DFT results

When the ordered Li₃As₀.₅Sb₀.₅(112̄0) surface (P6̄m2) (11.2 Å film) is calculated with BLYP, the calculated bandgap is 0.99 eV.
We ran r2SCAN+rVV10 on a (100) slab of calcium cadmium antimonide (Ca₂CdSb₂) (Pnma) (10.7 Å film) and found that its calculated bandgap is 1.08 eV.
We ran LDA on Hf2TiTe6 (R-3) and found that its calculated bandgap is 0.00 eV.
When the (11-20) surface of BaAuZnIn (R3m) (9.1 Å film) is calculated with HSE06, the calculated bandgap is 0.00 eV.
We ran HSE06 on the CuFeO₃SSr₂(100) surface (P4/nmm) (7.7 Å film) (remark: doubtful: a reported test of magnetic order or of stability may not show what is said of it) and found that its calculated bandgap is 1.40 eV.
We ran r2SCAN on a (110) slab of barium ruthenium oxide (BaRu₂O₈) (C2/m) (9.4 Å film) (remark: doubtful: the gap is so narrow that the bands may be crossed or inverted) and found that its calculated bandgap is 0.07 eV.
We ran HISS on the Pb₄SeSnTe₄(110) surface (I4mm) (12.7 Å film) and found that its calculated bandgap is 1.28 eV.
When Mg4La2NiAu (Amm2) is calculated with HSE06, the calculated bandgap is 0.00 eV.
When zirconium niobium telluride (ZrNb₂Te₆) (C2/m) is calculated with HSEsol, the calculated bandgap is 0.00 eV.
We ran PBE0 on BGa₃InP₅ (Cm) and found that its calculated bandgap is 1.56 eV.
When a (110) slab of strontium calcium gold nitride (SrCaAuN) (Cmcm) (10.8 Å film) is calculated with LDA, the calculated bandgap is 0.18 eV.
When Cd3STe2 (Imm2) is calculated with PBEsol, the calculated bandgap is 0.46 eV.